DFT results

We ran PW6B95-D3(BJ)//ωB97X-D3(BJ) on an intermediate in the mechanism of Rh(SiH₃)(CO)₂ + SiH₃CH₂CHCH₂ formation from Rh(CH₂CHCH₂)(CO)₂ + Si₂H₆ by vapor-phase silylation (singlet, whose only reacting bonds are the old Rh-C and the new Rh-Si) (remark: not checked against measurements) and found that its ΔH(298 K) relative to separated reactants is -53.5 kJ/mol.